- SnF4(001) slab, reaction Sn* + 4 F* + PMe3(g) → Sn vacancy + SnF4(PMe3)(g) at a top Sn atom (originally bonded to 6 F), in-plane supercell area: 1.65 nm2: RPBE//r²SCAN+rVV10 (remark: not checked against measurements) overall ΔE per removed atom 0.39 eV
- the gas-phase ion-pair formation e⁻ + RhMe(CO)4 → RhMe(CO)3⁻ + CO⁺ + e⁻: r²SCAN-D4//ωB97X-D3(BJ) (remark: not checked against measurements) thermochemical threshold Eth(0 K) 13.39 eV
- a-Al2O3 with an OH site density of 7.2 sites/nm², reaction O-[C3H9Si]* + MoOCl4 → O-MoCl4(O[C3H9Si])* at a full inhibitor layer of (dimethylamino)trimethylsilane (bound by SiMe3(NMe2) + H* → SiC3H9* + C2H7N; 2.7 per nm²), 1.11 nm² periodic slab model: optB88-vdW//r²SCAN+rVV10 (remark: not checked against measurements; one patch of a glass that a learned potential made; the slab has a lower form) reaction energy with the products still adsorbed, referenced to the separated reactants -1.10 eV
- baddeleyite-type hafnium oxide, O self-interstitial (O(i)), net magnetization 1 μB (q = -1), 0 μB (q = -2): HSE06 hybrid DFT (remark: one charge is never the lowest (negative U); the host also self-traps holes; from an extrapolated curve; such barriers missed their lab check, and real ones can be far lower) classical barrier to hole trapping by the defect in charge state -2, from configuration-coordinate curves 0.07 eV
- initial complex of Al(CH3)2Cl with SiH2Cl2 on the gas-phase ligand-exchange pathway to Al(CH3)Cl2 + SiH2ClCH3, singlet state: ωB97M-V//ωB97X-D3(BJ) (remark: not checked against measurements) enthalpy relative to the separated reactants at 298 K -32.6 kJ/mol
- F⁻-mediated Si–Si scission of SiH(GeH3)2-SiH3 (a cluster representing SiGe) in aqueous medium, 3 extra explicit H2O, [etchant] = 1 M, associative pathway: LC-ωPBE-D3(BJ)/SMD//B3LYP-D4 (remark: this method missed its lab check; the change with temperature is unreliable) log₁₀(k_TST/s⁻¹) per bond (80 °C, [etchant] = 1 M) -8.3
- wurtzite AlN (P63mc), C on N's site, charge +2, spin 1/2, about Cs symmetry, nucleus: Al with 3 N at 1.84 to 1.89 Å and 1 C at 2.30 Å, 2.3 Å from the atom with the most spin, mean of 2 alike: PBEsol on HSE06 geometries (remark: this charge is never the stable one; the ground state is unsure) aluminum-27 nuclear quadrupole coupling eQV_zz/h 15.6 MHz, atomic spin population (Voronoi partitioning) 0.050 electrons
- MgOs3B4 (Cmcm), r2SCAN structure, axes a < c < b: HSE06 hybrid DFT G/A (ballistic) across (001) 0.565 ×10¹⁵ S/m², G/A (ballistic) across (100) 0.422 ×10¹⁵ S/m², G/A (ballistic) across (010) 0.168 ×10¹⁵ S/m², G/A (ballistic) across (110) 0.410 ×10¹⁵ S/m², G/A (ballistic) across (101) 0.446 ×10¹⁵ S/m², G/A (ballistic) across (011) 0.466 ×10¹⁵ S/m²
- C dangling bond with three Si neighbors and an added H atom near the polar 4H-SiC/SiO2 interface, interface 2 (SiO2 on the carbon face, (000-1), of 4H-SiC), 0.9 Å into the 4H-SiC: HSE06 hybrid DFT (remark: one site in one model; a lower structure may be missing; this method missed its lab check) ΔE_pass (molecular H2 reference, EF at 4H-SiC midgap, negative if exothermic) -2.07 eV
- gas-phase ion-pair formation e⁻ + CoCp(C2H4)2 → CoCp(C2H4)⁻ + C2H4⁺ + e⁻: ωB97M-V//ωB97X-D3(BJ) (remark: not checked against measurements; the double hybrid and the other functionals disagree) thermochemical threshold Eth(0 K) 10.15 eV
- gas-phase dissociative electron attachment e⁻ + Si(NH2)(OMe)3 → Si(OMe)3 + NH2⁻: B2GP-PLYP-D3(BJ)//ωB97X-D3(BJ) (remark: not checked against measurements) thermochemical threshold Eth(0 K) 4.23 eV
- gaseous NiClBr, name: bromochloronickel: PBE0-D3(BJ)//ωB97X-D3(BJ) (remark: not checked against measurements; not a one-electron transition, so may not be a spectrum's first strong band) electron affinity at the fixed neutral geometry 2.82 eV, vertical electron detachment energy of the anion 3.00 eV
- carbon-depositing step CCHCC* → CCHC* + C* on the (211) face of rhodium: rev-vdW-DF2 carbon–carbon distance in the transition structure (bond being broken) 1.96 Å, imaginary frequency of the transition state (magnitude, rigid slab) 560 cm-1, transition-state net Bader charge of the adsorbate -1.00 e, ZPE correction to the forward barrier -0.05 eV
- MoCl3 adsorbed on the Mo(111) surface: detailed balance with unit sticking on r²SCAN+rVV10//rev-vdW-DF2 (remark: the same calculation in rev-vdW-DF2 missed its lab check on binding energies; some starts fell apart, so it may be short-lived) log10 of the desorption rate constant in s⁻¹ at 200 °C -58.4, log10 of the desorption rate constant in s⁻¹ at 300 °C -45.1, log10 of the desorption rate constant in s⁻¹ at 400 °C -35.7
- Si(100)-(2×1) passivated with one Cl per dimer atom (two per dimer), etch step Cl2(g) → Cl (near the surface, with no covalent bond to it) + Cl (on a further Si), with none of the surface's bonds parted (the first reaction of Cl2 near the Si-Ge back bond of (*Ge)SiCl3; once the site has reacted with 2 Cl2; Ge in place of three of the site's Si neighbours), in-plane supercell area: 1.18 nm2: rev-vdW-DF2//r²SCAN+rVV10 (remark: not checked against measurements; includes the strain of a crowded layer; the product is barely a minimum) reaction energy with the separated reactants as the zero of energy 0.99 eV
- a-TiO2 with an OH site density of 4.1 sites/nm², reaction O-[C3H9Si]* + MoO2Cl2 → O-MoOCl2(O[C3H9Si])* at a full inhibitor layer of (dimethylamino)trimethylsilane (bound by SiMe3(NMe2) + H* → SiC3H9* + C2H7N; 3.4 per nm²), less one molecule per cell,, 1.46 nm² periodic slab model: rev-vdW-DF2//r²SCAN+rVV10 (remark: not checked against measurements; one patch of a glass that a learned potential made) ΔETS (vs. separated reactants) 0.88 eV, barrier height measured from the adsorbed state 1.53 eV, reaction energy with the products still adsorbed, referenced to the separated reactants -0.59 eV
- reaction AlH3(N(CH3)3)* → AlH3* + N(CH3)3* on Ir(111) precovered with 11.6 Al per nm², periodic surface cell of 1.03 square nanometres: harmonic transition-state theory on optB88-vdW//rev-vdW-DF2 (remark: the same calculation in rev-vdW-DF2 missed its lab check on clean surfaces' barriers; the barrier may be too high, as the path starts above the reactants' lowest state; the saddle has no imaginary mode on a rigid slab; the search may have missed a lower arrangement of the layer; may be too fast, as any rise to the separated fragments isn't counted) reactive sticking coefficient at 300 °C (log10) 0.0
- gaseous SiCl3I, 10 Pa in 100 Pa of N2: unimolecular rate theory on ωB97M(2)//PBE0-D3(BJ) (remark: the same calculation in ωB97M-V missed its lab check on main-group rates) upper bound on the total one-step unimolecular decomposition rate constant, as log10(k/s⁻¹), at 100 °C -26.2, upper bound on the total one-step unimolecular decomposition rate constant, as log10(k/s⁻¹), at 200 °C -17.6, upper bound on the total one-step unimolecular decomposition rate constant, as log10(k/s⁻¹), at 300 °C -12.1, upper bound on the total one-step unimolecular decomposition rate constant, as log10(k/s⁻¹), at 400 °C -8.4, temperature for an upper-limit total one-step unimolecular decomposition rate of 0.01 s⁻¹ 710 °C
- Lu-doped wurtzite AlN with Lu on 8.33% of cation sites, (0001) epitaxial film, +1% biaxial strain, alloy modeled by one Al44Lu4N48 SQS: DFT-LDA (remark: not checked against measurements) static dielectric constant in the c-plane, strain-clamped 8.65, static dielectric tensor component ε33 at fixed strain 10.66
- zinc-blende GaAs (F-43m), F on As's site, neutral, F relaxed off the site, like an interstitial beside a vacancy, 1e20 defects/cm³, 300 K, relaxation-time approximation: r²SCAN + T-matrix and Boltzmann transport (remark: this method missed its lab check) upper cutoff frequency for 50% of the cumulative phonon thermal conductivity 1.3 THz, phonon mean free path at 50% cumulative thermal conductivity 240 nm
- aqueous [Ce(C2H3O2)(H2O)7]²⁺, tricapped trigonal prismatic, doublet, ligand bound by 2 carboxyl O; ligand, in any protonation state: acetate: ωB97M-V/SMD//B3LYP-D4 with no outer waters q_IAO(Ce) 1.47 e, intrinsic atomic orbital charge on the acetate ligand -0.59 e, mean net charge per inner-sphere water molecule in the intrinsic atomic orbital basis 0.16 e, intrinsic atomic orbital (IAO) charge of the most positive hydrogen 0.428 e, spin population on Ce 1.01
- tausonite (strontium titanate), substitutional Si impurity at the O site (Si(O)): r²SCAN with HSE06 band edges + a hydrogenic model with r²SCAN's band mass (remark: the perfect host is probably unstable at 0 K; the host's gap is unsure) transition level ε(1+/0) measured from the VBM 3.33 eV, transition level ε(1+/0) measured down from the CBM 0.00 eV
- Sn-substituted rutile TiO2 (2 Sn_Ti per 8-f.u. cell), SQS, no configurational averaging, zero stress, space group: P1: r²SCAN+rVV10 (remark: not checked against measurements) mean distance between titanium and its coordinating neighbours 1.958 Å, length of the shortest bond to any titanium atom 1.898 Å, effective co-ordination number of titanium 5.9, largest Ti displacement magnitude u_max from ideal positions 0.12 Å, mean distance between tin and its coordinating neighbours 2.045 Å, length of the shortest bond to any tin atom 2.010 Å
- amorphous In-Ga-Zn oxide (In:Ga:Zn = 3:1:2), O atom (bonded to 2 In and 1 Ga at 1.83 to 2.28 Å), defect-free, quenched sample 7: HSE06 on r²SCAN geometries (remark: such values missed their lab check; a learned potential made the glass) ¹⁷O quadrupolar coupling constant C_Q 5.01 MHz